{"formula": "ZrS2Br2", "sg": "P-1", "case": "2D form, 4-layer", "xc": "HISS", "remark": "doubtful: the cell may not be fully relaxed", "computed band-gap energy [eV]": 2.71}
{"formula": "KNi2TeSe", "sg": "Cmcm", "xc": "LAK", "DOS within ~0.4 eV of EF [states/eV per atom]": 0.812}
{"formula": "Cu4TeSe5", "sg": "Pmmn", "xc": "DFT (LDA)", "DOS within ~0.4 eV of EF [states/eV per atom]": 0.574}
{"formula": "CoTi2S4(001)", "sg": "C2/m", "case": "10.2 Å thick film", "xc": "hybrid DFT (HSE06)", "computed band-gap energy [eV]": 0.00}
{"formula": "CaAg2S2", "sg": "P-3m1", "xc": "DFT (r2SCAN)", "conduction-band effective mass [m₀]": 0.20}
{"formula": "germanium disulfide (GeS2)", "sg": "I-42d", "case": "Ti substitutional on Ge, sublattice concentration 1/10", "xc": "MACE-MPA-0 (machine-learned potential)", "substitution energy [eV]": -2.10}
{"formula": "VCr(110)", "sg": "Imma", "case": "9.4 Å thick film", "xc": "DFT (PBEsol)", "surface energy σ [J m⁻²]": 3.49}
{"formula": "ZrPtSi(10-10)", "sg": "P-62m", "case": "9.5 Å thick film", "xc": "DFT (r2SCAN)", "avg. NN distance rNN [angstrom]": 2.537, "film thickness t from the outermost nuclear positions [angstrom]": 7.953, "minimum nearest-neighbour distance [angstrom]": 2.353}